## LiMn2F6 (space group P1)
r2SCAN+U results
mass per unit volume: 3.51 g cm⁻³
E_compound − E_competing phases: 29 meV per atom